Computed values

amorphous ternary oxide containing indium and gallium in a mole ratio of 1 to 2, O atom (bonded to 2 In and 1 Ga; 2.40 Å from the defect) at an O vacancy (charge +2; the missing O was bonded to 2 Ga; nearest metals Ga at 1.9 Å, Ga at 2.7 Å, Ga at 2.8 Å, In at 2.8 Å and Ga at 3.1 Å) by LAK on r2SCAN geometries (remark: such values missed their lab check; a learned potential made the glass) => quadrupole coupling C_Q of ¹⁷O 4.73 MHz
Ge(111) with every top Ge atom bearing a single F, etch step (*Ge)3GeF + H2O(g) → (*Ge)2GeF(OH) + *GeH (H2O breaking the Ge-Ge back bond), 1.25 nm² cell by ωB97M-V//r2SCAN+rVV10 (remark: r2SCAN+rVV10 missed its lab check on barriers) => activation barrier (from the adsorbed state) 2.06 eV, transition-state energy (relative to the separated reactants) 1.47 eV, reverse barrier 0.97 eV